First-principles data

We ran HSE06 hybrid DFT on LaRbS₃Zn (Cmcm, #63) and found that its calculated least direct gap is 3.66 eV and its calculated band gap with spin-orbit coupling is 3.64 eV.

When Ag₂K₂Se₄Sn (P2/c, #13) is calculated with HSE06 hybrid DFT, the calculated least direct gap is 1.79 eV, the calculated band gap with spin-orbit coupling is 1.74 eV and the calculated least direct gap with spin-orbit coupling is 1.74 eV. As measured, Ag2K2Se4Sn (monoclinic) has a band gap of 1.8 eV (single crystal).

When BeLi₂S₄Si (I4̄, #82) is calculated with HSE06 hybrid DFT, the calculated least direct gap is 4.24 eV and the calculated band gap with spin-orbit coupling is 4.24 eV.

When O₆Ta₂V (P3̄1m, #162) is calculated with HSE06 hybrid DFT, the calculated least direct gap is 2.46 eV and the calculated band gap with spin-orbit coupling is 2.45 eV.

When Cl₆Cu₂Fr (C2/m, #12) is calculated with r²SCAN+rVV10, the calculated least direct gap is 0.20 eV and the calculated band gap with spin-orbit coupling is 0.20 eV.

When Cl₆K₂Na₃Tl (C2/m, #12) is calculated with HSE06 hybrid DFT, the calculated least direct gap is 5.02 eV, the calculated band gap with spin-orbit coupling is 4.38 eV and the calculated least direct gap with spin-orbit coupling is 4.76 eV.

When B₃Na₃O₉Yb₂ (Amm2, #38) is calculated with HSE06 hybrid DFT, the calculated least direct gap is 4.02 eV.

We ran HSE06 hybrid DFT on AuBaKS₂ (P2/c, #13) and found that its calculated least direct gap is 3.35 eV, its calculated band gap with spin-orbit coupling is 3.05 eV and its calculated least direct gap with spin-orbit coupling is 3.26 eV.